paraelectric hexagonal YMO by r²SCAN+U => density 5.10 g/cm3, energy relative to competing phases 15 meV atom⁻¹; vs experiment: YMnO3 (hexagonal, P63cm): density 5.14 g/cm³ (single crystal)
rhombohedral LaBiFe2O6 (space group No. 146) by r²SCAN+rVV10 => density 7.63 g/cm3, energy relative to competing phases 10 meV atom⁻¹, atomisation energy per atom 5.56 eV atom⁻¹